Calculated properties

crystal, space group, case, experiment, functional, remark, result
tetragonal Y2CdGe2, P4/mbm, "Au substitutional on Cd, on 1 of 6 sublattice sites", -, r²SCAN, doubtful: this method may have relaxed the cell to another structure than the given one, DOS near EF (about ±0.4 eV) 0.304 states/eV per atom
monoclinic ordered Ta0.375Nb0.625Co, Cm, -, -, vdW-DF2, -, calculated E_gap 0.00 eV
orthorhombic Sc2Ru3Al, Cmmm, "(010) facet, 6.6 Å slab", -, r2SCAN+SOC, -, E_surf 2.08 J/m²
Y4Co4Ga, C2/m, -, -, HSE, -, DOS near EF (about ±0.2 eV) 0.491 states/eV per atom
cubic Cs3IrH6, Fm-3m, -, -, HSE, -, formation energy -0.41 eV per atom
monoclinic Mg2Cd4Se3S2Te, Cm, -, -, GGA-PBEsol, -, electron effective mass m* 0.11 m_e
monoclinic ordered Hf0.25Zr0.5Ti0.25N, C2/m, "neutral missing N atom (next to 1 Hf, 2 Ti and 3 Zr), 32 atoms/cell", -, GGA-PBEsol, -, DOS near EF (about ±0.4 eV) 0.371 states/eV per atom
orthorhombic TaRuCoPt, Pmmm, "Rh substitutional on Co, on 1 of 8 sublattice sites", -, WC, -, DOS near EF (about ±0.4 eV) 0.747 states/eV per atom
trigonal Hf2Ni3CuAl2, P3m1, "(11-20) facet, 6.1 Å slab", -, GGA-PBEsol, -, workfunction 4.56 eV
tetragonal BeNaAgSiSe4, I-4, -, -, MVS, -, electron effective mass m* 0.24 m_e
rhombohedral ordered Ga0.5Al0.5P0.125As0.875, R3, "In substitutional on Al (site 2 of 2), on 1 of 8 sublattice sites", -, r2SCANh, -, calculated widest band gap in the vicinity of the Fermi level 0.704 eV; calculated energy of the lowest unoccupied state relative to the highest occupied state 0.704 eV
monoclinic LiH3O2, C2/m, "N substitutional on O (3-fold site), on 1 of 16 sublattice sites", -, HSE06+D3(BJ), -, calculated widest band gap in the vicinity of the Fermi level 5.066 eV; calculated energy of the lowest unoccupied state relative to the highest occupied state 0.364 eV; total magnetization of the cell 1 μ_B; maximum spin magnetic moment on a single atom 0.180 μ_B
orthorhombic ordered Cd0.25Zn0.75S0.75Se0.25, Pma2, "neutral missing Zn atom (next to 2 S and 2 Se), 32 atoms/cell", -, r²SCAN, "doubtful: the moment doesn't fit the electron count, so bands are partly filled on this k-mesh", calculated widest band gap in the vicinity of the Fermi level 1.947 eV; calculated energy of the lowest unoccupied state relative to the highest occupied state 0.000 eV
YSc2Te4, -, "(001) thin film, around 13 Å in thickness, indices relative to the ordered structure's axes, outermost Te exchanged for Se", -, r²SCAN, -, workfunction 4.48 eV
monoclinic SrCaAuP, Cm, -, -, HSE, -, calculated E_gap 0.96 eV
cubic VAl12, Im-3, "(001) facet, 7.5 Å slab", -, HSE, doubtful: it includes the strain energy of another functional's geometry, E_surf 1.07 J/m²
orthorhombic GaAlS3, Cmc2_1, -, -, r2SCAN+D3(BJ), -, directionally averaged hole effective mass (harmonic mean) 1.054 m_e
Sc3Ru2Co, -, "(110) thin film, t_film ≈ 9 Å, surface ∥ parent {110}_cubic, outermost Co → Rh", -, r²SCAN, -, workfunction 4.09 eV
tetragonal Ta5Pd, P4/mmm, -, -, r2SCAN+rVV10, -, cell volume per atom 17.3 Å^3/atom
ScSe2, C2/m, "(001) surface, 5.2 Å film", -, PET-OMat-S (machine-learned potential), -, E_surf 0.16 J/m²
orthorhombic SrYAgSe3, Cmcm, "P substitutional on Se (5-fold site), on 1 of 18 sublattice sites", -, HSE, -, calculated widest band gap in the vicinity of the Fermi level 1.995 eV; calculated energy of the lowest unoccupied state relative to the highest occupied state 0.000 eV
stannite Cu2ZnSiTe4, I-42m, -, "band gap = 1.47 eV (stannite, 300 K, direct)", vdW-DF-C09, -, calculated widest band gap in the vicinity of the Fermi level 0.315 eV; calculated energy of the lowest unoccupied state relative to the highest occupied state 0.315 eV
monoclinic Al6As5P, Cm, -, -, GGA-PBEsol, doubtful, electron effective mass m* 0.31 m_e
orthorhombic TaV2Ni, Ama2, -, -, HSE12s, -, DOS near EF (about ±0.4 eV) 0.807 states/eV per atom